Simulation summary

Q: What does transition-state theory on optB88-vdW//r2SCAN+rVV10 give for the reaction Ru(acac)2(CO)2 → Ru(acac)2(CO)* + CO (Ru(acac)2(CO)2 = bis(acetylacetonato)dicarbonylruthenium) on methylated amorphous SiO2 (a model of SiOCH), with 2.8 Si-CH3 and 1.4 OH per nm² (1.45 nm² cell, gas at 10 Pa) (remark: r2SCAN+rVV10 missed its lab check on sticking probabilities; one patch of a glass that a learned potential made; the slab may have a lower form; with estimated vibrations)?
A: The log10 of the net turnover frequency in s⁻¹ at 150 °C, neglecting competing reactions is -8.6, the log10 of the net turnover frequency in s⁻¹ at 250 °C, neglecting competing reactions is -7.5, the log10 of the net turnover frequency in s⁻¹ at 350 °C, neglecting competing reactions is -6.8 and the log10 of the net turnover frequency in s⁻¹ at 450 °C, neglecting competing reactions is -6.3.